Calculated properties

## In5Ga3P4As4 (#156), aluminum incorporated on the indium sublattice (site 3 of 5), 1 of 15 replaced
r2SCAN meta-GGA results
lattice parameter along the a axis: 4.104 Å
c: 27.08 Å
mean distance between the dopant and its 4 nearest neighbours: 2.413 Å